Calculated properties

Formula & Symmetry & Method & Average volume per atom [A^3/atom] \\
\hline
In4ZrTe4 & P-1 & r2SCAN & 32.7 \\